Simulation summary

DD-RSH-CAM run on BeZnSTe (No. 160) finished: computed smallest valence-to-conduction band gap at the same k-point = 1.917 eV